Simulation summary

Within r2SCAN meta-GGA, monoclinic Ca₄Bi₂O₉ (space group P2₁/c, monoclinic) is found to have an electron effective mass of 0.90 m_e.
Within r2SCAN meta-GGA, monoclinic Ca₆Mg₃Zn (space group P2₁/m, monoclinic) is found to have a plasma frequency of 2.73 eV, a rms Fermi velocity of 3.40 ×10⁵ m/s, a resistivity times mean free path of 24.8 ×10⁻¹⁶ Ω m², a lowest plasma frequency of 2.54 eV, a highest plasma frequency of 3.01 eV and a resistivity times mean free path along best axis of 21.3 ×10⁻¹⁶ Ω m².
Within r2SCAN+U, MgFeV(P2O7)2 (space group P1) is found to have an electron density of states mass of 29 m_e, an effective density of conduction states at 300 K of 4e+21 per cm³, a distance to the next conduction band of its spin of 0.02 eV, a hole density of states mass of 21 m_e, an effective density of valence states at 300 K of 2.5e+21 per cm³ and a distance to the next valence band of its spin of 0.02 eV.
Within r2SCAN+rVV10, monoclinic La₄SnSbS₂ (space group P2/m, monoclinic) is found to have an interband ε2 (0.5 eV) of 5.3, an interband ε2 (0.75 eV) of 7.8, an interband ε2 (1 eV) of 9.7, an interband ε2 (1.25 eV) of 10, an interband ε2 (1.5 eV) of 9.8 and an interband ε2 (2 eV) of 8.1.
HfTiCBr2 (space group P3m1) was studied in r2SCAN+rVV10, where its nearest neighbours (Ti–C) equals 2.22 Å, its nearest neighbours (Hf–C) equals 2.27 Å, its nearest neighbours (Ti–Br) equals 2.65 Å and its nearest neighbours (Hf–Br) equals 2.76 Å.
cubic TaMn₄Rh (space group F4̄3m, cubic) was studied in r2SCAN meta-GGA, where its nearest neighbours (Mn–Mn) equals 2.42 Å, its nearest neighbours (Mn–Rh) equals 2.86 Å and its nearest neighbours (Ta–Mn) equals 2.87 Å.
Within r2SCAN meta-GGA, trigonal Hf₂Rh₃Zn (space group P3̄m1, trigonal) is found to have a states at Fermi level with spin-orbit coupling of 0.66 per eV per atom and a cohesive energy with spin-orbit coupling of 5.77 eV/atom.
Within r2SCAN meta-GGA, hexagonal Hf₄ZnSnC₂ (space group P6̄m2, hexagonal) is found to have a field gradient Vzz (C) of 0.18 ×10²¹ V/m² and a field gradient's asymmetry (C) of 0.00.
monoclinic FePdCu (space group C2/m, monoclinic) was studied in r2SCAN meta-GGA, where its formation energy equals -0.04 eV/atom.
Within r2SCAN meta-GGA, orthorhombic KCuRhF₆ (space group Imma, orthorhombic) is found to have a nearest neighbours (Cu–F) of 1.85 Å, a nearest neighbours (Rh–F) of 1.98 Å and a nearest neighbours (K–F) of 2.80 Å.
Within r2SCAN meta-GGA, monoclinic KAg₂SnF₈ (space group P2/m, monoclinic) is found to have a mean Bader charge (K) of 0.90 e, a mean Bader charge (Ag) of 1.05 e, a mean Bader charge (Sn) of 2.83 e and a mean Bader charge (F) of -0.73 e.
Within r2SCAN+U, monoclinic LaY₃Ti₄O₁₂ (space group Pm, monoclinic) is found to have a gap slope with pressure of -13.6 meV/GPa, a computed gap slope with log volume of 2.50 eV, a computed least direct gap slope with log volume of 1.97 eV, a log moment slope with log volume of 0.09 and a hydrostatic bulk modulus of 184 GPa.